With PBEsol0, we obtain for ScIn2AlN4 (Pmmm) (remark: doubtful: it includes the strain energy of another functional's geometry) an energy of mixing from Sc3AlN4 and In3AlN4 in the Pmmm structure of 38.35 meV/atom.